According to r2SCAN with HSE06 band edges, K on the Ba site in tetragonal barium yttrium tantalate has an acceptor ionization energy (0/1-) of 0.71 eV and a charge-state transition level (0/1-) under the CBM of 4.36 eV.

At the r2SCAN level, a random alloy of NbCrAlC (P63/mmc) shows an average first-neighbour Nb–C interatomic distance of 2.15 Å and an average first-neighbour Cr–C interatomic distance of 2.05 Å.